DFT results

We ran r2SCAN with half a core hole on a hydroxyl's O at interstitial H (charge +1) in InGaZnO$_4$ quenched into the amorphous state at 3 K ps⁻¹ (remark: such values missed their lab check; a learned potential made the glass; some sites include a lasting rearrangement of the glass) and found that its ΔE$_{onset}$(O K-edge), defect minus pristine at the same atom, mean of 3 sites bonded to 2 In is 1.94 eV, its O K-edge onset shift relative to the same atom without the defect, averaged over the 5 sites bonded to 2 In and 1 Zn is 2.05 eV, its O K-edge onset shift relative to the same atom without the defect, averaged over the 4 sites bonded to 1 In and 1 Ga is 1.97 eV, its site-matched ΔE$_0$ of the O K edge onset relative to the pristine host, averaged over 3 sites bonded to 1 In, 1 Ga and 1 Zn is 1.73 eV, its O K-edge onset shift relative to the same atom without the defect, averaged over the 3 sites bonded to 1 In and 1 Zn is 1.52 eV and its O K-edge onset shift relative to the same atom without the defect, averaged over the 4 sites bonded to 1 In and 2 Zn is 1.97 eV.